Computed values

HfRhGe (Pnma, no. 62), r2SCAN-relaxed structure, b < a < c
functional: r²SCAN
ballistic-limit conductance per cross-sectional area, current crossing the (001) plane: 0.487 ×10¹⁵ S/m²
ballistic-limit conductance per cross-sectional area, current crossing the (100) plane: 0.379 ×10¹⁵ S/m²
ballistic-limit conductance per cross-sectional area, current crossing the (010) plane: 0.467 ×10¹⁵ S/m²
ballistic-limit conductance per cross-sectional area, current crossing the (110) plane: 0.448 ×10¹⁵ S/m²
ballistic-limit conductance per cross-sectional area, current crossing the (101) plane: 0.442 ×10¹⁵ S/m²
ballistic-limit conductance per cross-sectional area, current crossing the (011) plane: 0.485 ×10¹⁵ S/m²

LuNiC2 (Amm2, no. 38), crystal structure from r²SCAN, cell edges a, b, c in order of increasing length
functional: r²SCAN + SOC
remark: the lattice has imaginary phonons at 295 K in one or more functionals
ballistic-limit conductance per cross-sectional area, current crossing the (001) plane: 0.173 ×10¹⁵ S/m²
ballistic-limit conductance per cross-sectional area, current crossing the (100) plane: 0.585 ×10¹⁵ S/m²
ballistic-limit conductance per cross-sectional area, current crossing the (010) plane: 0.265 ×10¹⁵ S/m²
ballistic-limit conductance per cross-sectional area, current crossing the (110) plane: 0.470 ×10¹⁵ S/m²
ballistic-limit conductance per cross-sectional area, current crossing the (101) plane: 0.511 ×10¹⁵ S/m²
ballistic-limit conductance per cross-sectional area, current crossing the (011) plane: 0.236 ×10¹⁵ S/m²